Pd<sub>2</sub>Si (palladium silicide) (P-62m, hexagonal), migration of a lattice Pd atom into a neighboring V_Pd site, 2.85 Å jump with fractional vector 0.26, 0.39, 0.5, from the 3f Pd site to the 3g Pd site
functional: LAK + a wind-force scattering model
remark: the same calculation in r2SCAN missed its lab check; the crystal distorts easily, so it may depend on the cell; may depend on the cell's size; another atom leaves its site on the way; its sign is often wrong in transition metals
electron-wind parameter K = ρZ_wind for I ∥ jump vector, counted negative when the wind drives the atom along the electron flow: -62 micro-ohm cm

Nb (niobium metal) (Im-3m, cubic), hop of a single Ta impurity into an adjacent Nb vacancy, 2.86 Å jump with fractional vector 0.5, 0.5, 0.5
functional: LAK + a wind-force scattering model
remark: the same calculation in r2SCAN missed its lab check; its sign is often wrong in transition metals
electron-wind parameter K = ρZ_wind for I ∥ jump vector, counted negative when the wind drives the atom along the electron flow: 113 micro-ohm cm